Computed values

Cu8Se(100) slab in No. 139, 11.7 Å thin film; optPBE-vdW; computed E_gap 0.00 eV
NaLiTe(100) slab in No. 129, 9.0 Å thin film; GW (G0W0 from r2SCAN); computed E_gap 3.97 eV
CaTlTeI in R3m; LDA; computed E_gap 1.78 eV
VCo2Ga3(110) slab in No. 123, 7.9 Å thin film; HSE06; computed E_gap 0.00 eV
NbWB(001) slab in No. 63, 6.3 Å thin film; HSE06; computed E_gap 0.00 eV
Ti6Pb2O in P-3m1, (10-10) surface, 20.6 Å film; HSE06; computed E_gap 0.00 eV
KAuBr3(100) slab in No. 12, 5.4 Å thin film; HSE06; computed E_gap 1.26 eV
Zr3O2, (10-11) film, about 12 Å thick; PBEsol; computed E_gap 0.00 eV
Zr2TiVN4 in R3m, (11-20) surface, 6.2 Å film; optPBE-vdW; computed E_gap 0.00 eV
BaNi3(11-20) slab in No. 166, 8.1 Å thin film; HSE06; computed E_gap 0.00 eV
ScPt2Si(010) slab in No. 63, 9.8 Å thin film; r²SCAN; computed E_gap 0.00 eV
Pr2BiO2(101) slab in No. 139, 7.6 Å thin film; PBEsol; computed E_gap 0.00 eV